Calculated properties

As2BaNi (space group Cmcm) | r2SCAN meta-GGA | Ba 5d partial density of states at the Fermi level per eV per Ba atom 0.16 | Ni 3d partial density of states at the Fermi level per eV per Ni atom 0.52 | As 4s partial density of states at the Fermi level per eV per As atom 0.028 | As 4p partial density of states at the Fermi level per eV per As atom 0.32
Ga2LaMgPt2 (space group P-3m1) | r2SCAN meta-GGA | La 5d partial density of states at the Fermi level per eV per La atom 0.89 | La 4f partial density of states at the Fermi level per eV per La atom 0.10 | Pt 5d partial density of states at the Fermi level per eV per Pt atom 0.28 | Ga 4s partial density of states at the Fermi level per eV per Ga atom 0.046 | Ga 4p partial density of states at the Fermi level per eV per Ga atom 0.73